DFT results

Formula	Space group	System	Theory	Result
PbSO4 (lead sulfate)	Pmn21	keeping the CdSO4 lattice	PBE	hole mass (harmonic mean over directions) 0.671 m_e
Ti3Ta5C4 (titanium tantalum carbide)	P3m1	-	PBEsol	formation energy -0.6 eV/atom